First-principles data

harmonic transition-state theory on RPBE//rev-vdW-DF2 run on RuCl2(CO)3(ads) → RuCl2(CO)2(ads) + CO(ads) on Al-covered Ru(0001), initial Al coverage 13.8 atoms nm⁻², periodic surface cell of 1.02 square nanometres (remark: an adsorbed state may be short-lived; it may split as it lands; the surface itself rearranges; only an estimate, as no saddle converged; may be too fast, as any rise to the separated fragments isn't counted) finished: log10 of the forward rate constant in s⁻¹ at 200 °C = 2.2, log10 of the forward rate constant in s⁻¹ at 300 °C = 4.2, log10 of the forward rate constant in s⁻¹ at 400 °C = 5.6
harmonic transition-state theory on r2SCAN+rVV10//rev-vdW-DF2 run on splitting of surface-bound NH3 into surface-bound NH2 and H on the molybdenum (110) surface already carrying 2.3 ethylcyclopentadienyl ligands per square nanometer, periodic surface cell of 1.75 square nanometres (remark: the same calculation in rev-vdW-DF2 missed its lab check on clean surfaces' barriers) finished: log10 of the forward rate constant in s⁻¹ at 200 °C = 8.0, log10 of the forward rate constant in s⁻¹ at 300 °C = 8.9, log10 of the forward rate constant in s⁻¹ at 400 °C = 9.5, 300 °C reverse rate constant per site at unit coverages, log10(k/s⁻¹) = -3.2
harmonic transition-state theory on rev-vdW-DF2 run on CH3CHCH2(a) → CH3CCH2(a) + H(a) on HfN(100)-Hf/N (remark: this method missed its lab check on barriers) finished: log10 of the forward rate constant in s⁻¹ at 200 °C = 4.5, log10 of the forward rate constant in s⁻¹ at 300 °C = 6.1, log10 of the forward rate constant in s⁻¹ at 400 °C = 7.2, 300 °C reverse rate constant per site at unit coverages, log10(k/s⁻¹) = 5.8, common logarithm of the reaction probability per molecule striking the surface from the gas at 300 °C = -3.0
harmonic transition-state theory on RPBE//rev-vdW-DF2 run on reaction Ta(HN(CH3)2)(N(CH3)2)2(NH)* → Ta(N(CH3)2)2(NH)* + HN(CH3)2* on N-terminated ε-TaN(10-11) finished: log10 of the forward rate constant in s⁻¹ at 200 °C = 13.0, log10 of the forward rate constant in s⁻¹ at 300 °C = 13.1, log10 of the forward rate constant in s⁻¹ at 400 °C = 13.1, 300 °C reverse rate constant per site at unit coverages, log10(k/s⁻¹) = 0.2